According to MACE-MPA-0 (machine-learned potential), Ru$_5$Ga in Cmmm, No. 65 has a bulk elastic modulus of 240 GPa.